{"formula": "HfPtS₂Se₂", "sg": "Pm", "xc": "r²SCAN+D3(BJ)", "formation energy [eV/atom]": -1.02}
{"formula": "In₂AsO₅", "sg": "P1̄", "xc": "LDA", "formation energy [eV/atom]": -1.60}
{"formula": "TiNiGe2", "sg": "Pmn21", "xc": "PET-OMat-S (machine-learned potential)", "formation energy [eV/atom]": -0.32}
{"formula": "Cd₂HgSeTe₂", "sg": "P3m1", "xc": "PET-OMat-S (machine-learned potential)", "formation energy [eV/atom]": -0.40}
{"formula": "Sr₂OI₂", "sg": "Ibam", "xc": "MACE-MPA-0 (machine-learned potential)", "formation energy [eV/atom]": -2.31}
{"formula": "lithium bismuth hafnium oxide LiBiHf₂O₆", "sg": "R3", "xc": "PBE", "remark": "doubtful: it includes the strain energy of another functional's geometry", "formation energy [eV/atom]": -2.73}
{"formula": "gallium aluminum phosphide Ga₅AlP₆", "sg": "Cm", "xc": "PBE", "remark": "doubtful: it includes the strain energy of another functional's geometry", "formation energy [eV/atom]": -0.43}
{"formula": "L12 Fe₃Ga", "sg": "Pm3̄m", "xc": "LDA", "formation energy [eV/atom]": -0.12}
{"formula": "cubic K₂PtBr₆", "xc": "PET-OMat-S (machine-learned potential)", "formation energy [eV/atom]": -1.14, "lab value": "formation enthalpy -1040 kJ/mol (single crystal, 298 K)"}
{"formula": "Bi₃Sb₂AsSe₃Te₆", "case": "two-dimensional structure", "xc": "r2SCAN", "formation energy [eV/atom]": -0.17}
{"formula": "zirconium ruthenium iron selenide Zr₂RuFeSe₂", "sg": "R3m", "xc": "PET-OMat-S (machine-learned potential)", "formation energy [eV/atom]": -0.57}
{"formula": "HfMoN2O2", "sg": "C2/m", "xc": "r2SCAN", "formation energy [eV/atom]": -1.82}
{"formula": "InAl₂As₂Sb", "sg": "Imm2", "xc": "LDA", "remark": "doubtful: it includes the strain energy of another functional's geometry", "formation energy [eV/atom]": -0.30}
{"formula": "Pd₂SiGe", "sg": "Pmc2₁", "xc": "PBE", "remark": "doubtful: it includes the strain energy of another functional's geometry", "formation energy [eV/atom]": -0.41}
{"formula": "10H-PbI₂", "case": "two-dimensional structure, 1 monolayer", "xc": "MACE-MPA-0+D3(BJ) (machine-learned potential)", "formation energy [eV/atom]": -0.89}
{"formula": "scandium palladium platinum antimonide Sc₄PdPt₃Sb₄", "sg": "P4̄3m", "xc": "MACE-MPA-0 (machine-learned potential)", "formation energy [eV/atom]": -1.14}